## Co (space group Fd-3m)
DFT-PBEsol results
remark: doubtful: it includes the strain energy of another functional's geometry
structural energy difference ΔE relative to the hcp phase: 252.7 meV per atom

## Ba2PVO6 (space group P4/mmm)
DFT-PBE results
net magnetization: 0.17 μB per atom

## LiNiO6Cl (space group P312)
DFT-PBE results
remark: doubtful
mh* (harmonic average over directions): 4.180 m_e

## CuZr (space group Cmcm)
DFT-r2SCAN results
mean atomic volume: 17.4 Å^3/atom

## BaSrHfTiO6 (space group F-43m), P = 5 GPa
DFT-PBEsol results
remark: without LO-TO splitting
top zone-centre optical mode: 849 cm-1

## Ag2Ga2SSe3 (space group P3m1)
PBE+D3(BJ) results
formation energy per atom: -0.08 eV atom⁻¹

## GeBiSbTe4, atomically thin sheet
DFT (LDA) results
remark: doubtful
E_vac − E_CBM: 5.22 eV

## Pb2SnS3 (space group P-3m1), at 2 GPa
B3LYP results
theoretical VBM–CBM gap: 1.07 eV

## Mg2Cd3Zn3O8 (space group P3m1), ε_biax = -1.2% in the (11-20) plane
DFT-PBEsol results
energy relative to the unstrained structure: 1.850 meV per atom
average in-plane stress (tensile positive): -1.684 GPa

## In4AlPAs4 (space group Cm), ε_biax = -1% in the (010) plane
DFT-r2SCAN results
average electron effective mass: 0.05 m_e

## Ti2Ta3C5 (space group C2/m)
LDA (VWN) results
density of states within about 0.2 eV of the Fermi energy: 0.310 states/eV per atom

## PbSnCl4, atomically thin sheet
DFT-PBE results
E_vac − E_CBM: 4.35 eV